DFT results

| compound | case | functional | remark | dissociation energy at 0 K [eV] |
|---|---|---|---|---|
| gas-phase dissociation OiPr⁻ → iPr + O⁻ | parent molecule: isopropoxyl radical | ωB97M-V//ωB97X-D3(BJ) | not checked against measurements | 4.22 |
| reaction CFBr2I⁺(g) → CFBrI⁺(g) + Br(g) | - | ωB97M-V//ωB97X-D3(BJ) | not checked against measurements | 0.55 |
| gas-phase dissociation AlMe2(NMe2)⁺ → AlMe2 + NMe2⁺ | - | ωB97M-V//ωB97X-D3(BJ) | not checked against measurements; a ground state's spin is unsure; the ion is taken intact, though it has a lower isomer | 5.26 |
| gas-phase dissociation MgCl(NMe2)⁻ → Mg(NMe2) + Cl⁻ | - | ωB97M-V//ωB97X-D3(BJ) | not checked against measurements | 1.98 |
| anion dissociation (MoF2Cl⁻ → MoF2⁻ + Cl, gas phase) | - | ωB97M-V//ωB97X-D3(BJ) | not checked against measurements; a ground state's spin is unsure | 4.57 |
| gas-phase dissociation ZnMe(CH2tBu)⁺ → ZnMe⁺ + CH2tBu | - | ωB97M-V//ωB97X-D3(BJ) | not checked against measurements | 1.97 |
| gas-phase dissociation Se(iPr)⁻ → Se + iPr⁻ | - | ωB97M-V//ωB97X-D3(BJ) | not checked against measurements | 4.64 |
| gas-phase dissociation ZnMe(OSiMe3)⁻ → ZnMe⁻ + OSiMe3 | - | ωB97M-V//ωB97X-D3(BJ) | not checked against measurements; the ion is at best metastable | 3.72 |
| splitting of NiCl(OH)⁺ in vacuum into neutral NiCl and the OH cation | - | ωB97M-V//ωB97X-D3(BJ) | not checked against measurements; an electronic state is unsure | 5.70 |
| gas-phase dissociation SiMe2Br2⁻ → SiMe2Br + Br⁻ | - | ωB97M-V//ωB97X-D3(BJ) | not checked against measurements | 1.17 |
| gas-phase dissociation IrMe(CO)4⁺ → Ir(CO)4 + CH3⁺ | - | ωB97M-V//ωB97X-D3(BJ) | not checked against measurements | 4.28 |
| reaction SiHBrI⁺(g) → SiHI⁺(g) + Br(g) | - | ωB97M-V//ωB97X-D3(BJ) | not checked against measurements | 3.84 |
| splitting of AlH(PH3)⁺ in vacuum into neutral AlH and the PH3 cation | - | ωB97M-V//ωB97X-D3(BJ) | not checked against measurements | 3.00 |
| the gas-phase dissociation MoOFCl⁻ → MoOCl + F⁻ | - | ωB97M-V//ωB97X-D3(BJ) | not checked against measurements | 4.28 |
| gas-phase dissociation SiCl2(py)⁺ → SiCl(py)⁺ + Cl | py: pyridine | ωB97M-V//ωB97X-D3(BJ) | not checked against measurements | 2.69 |
| dissociation of gaseous AlH(PH3)⁻ into AlH⁻ and PH3 | - | ωB97M-V//ωB97X-D3(BJ) | not checked against measurements | 0.28 |